Computed values

PBEsol predicts that GaLi2S4Tl (I-4, #82) (on the lattice of Li2TlGaSe4) has a static k value of 11.1.

PBEsol gives AlAsSZn (R3m, #160) (remark: doubtful) a static k value of 10.6.

PBEsol predicts that AlIn2N5Sc2 (C2/m, #12) has a static k value of 46.2.

r2SCAN predicts that HfLaNbO6 (P-31c, #163) has a static k value of 29.2.